Calculated properties

crystal & space group & case & functional & remark & result \\
\hline
ZnGaInO$_4$ & P2/m & complex of an O-site vacancy and a Sn dopant on an In site, with its cations ordered, on the In site with 6 O neighbours at a mean 2.19 Å and the O site with 1 Ga + 3 In neighbours at a mean 2.15 Å, net spin 0 μB at charge +3 and 1 μB at charge +2, in a metastable form at charge +2 & r²SCAN & one charge is never the lowest (negative U); the pair isn't bound at some charges; one vibration describes it poorly; from an extrapolated curve; such barriers missed their lab check, and real ones can be far lower & electron capture barrier E$_b$ (classical, CCD, initial charge state q = +3) 0.10 eV; Marcus barrier height for electron trapping at the defect with charge +3 0.06 eV; Marcus barrier for hole capture in charge state +2 0.08 eV \\
5-layer stack of WSe2 in AbA CaC AcA CaC AcA stacking & - & sites lettered from the bottom, anions in capitals & r2SCAN+rVV10 & not checked against measurements & atom-averaged electrostatic potential of layer 5 minus that of layer 4 (counting from the bottom) -7.2 mV; electron transfer into layer 5 from the underlying layer 4 0.10 ×10¹² cm⁻² \\